DFT results

With DFT-HSE06, we obtain for the (100) face of D023 MgAg3 (8.1 Å thin film) an electron work function of 3.88 eV.
With DFT (LDA), we obtain for the (0001) face of Sr-Pt-Au compound Sr4Pt2Au [#166] (8.5 Å thin film) an electron work function of 2.71 eV.
With WC, we obtain for the (110) face of Ti-Mo-Ru compound Ti2Mo2Ru [#139] (8.7 Å thin film) an electron work function of 4.09 eV.
Calculations on the (110) face of yttrium zirconium arsenide Y2ZrAs3 [#139] (11.3 Å thin film) with DFT-r2SCAN yield an electron work function of 3.50 eV.
Calculations on the (100) face of titanium tantalum silicide TiTa2Si2 [#127] (13.2 Å thin film) with DFT-PBEsol yield an electron work function of 4.37 eV.
With DFT-r2SCAN, we obtain for a (100) film of barium ytterbium nickel oxide BaYb2NiO5 (about 7 Å thick, with manganese in place of the outermost nickel) an electron work function of 2.45 eV.
Calculations on the (110) surface of BaCa4Zn [P4/mmm] (8.1 Å film) with DFT-r2SCAN yield an electron work function of 2.66 eV.
With DFT-HSE06, we obtain for the (100) face of Ti-Cu compound Ti5Cu [#65] (8.0 Å thin film) an electron work function of 3.76 eV.
With GAM, we obtain for the (10-10) face of hafnium nickel germanide HfNi3Ge2 [#194] (3.5 Å thin film) an electron work function of 4.32 eV.
Calculations on the (101) face of niobium telluride Nb5Te4 [#87] (10.3 Å thin film) with DFT-HSE06 yield an electron work function of 4.12 eV.
Calculations on the (001) surface of IrPTe [P21/c] (9.1 Å film) with vdW-DF-C09 yield an electron work function of 4.61 eV.
With DFT-HSE06, we obtain for the (10-10) face of Nb-Rh-Al compound Nb2RhAl3 [#194] (4.5 Å thin film) an electron work function of 3.80 eV.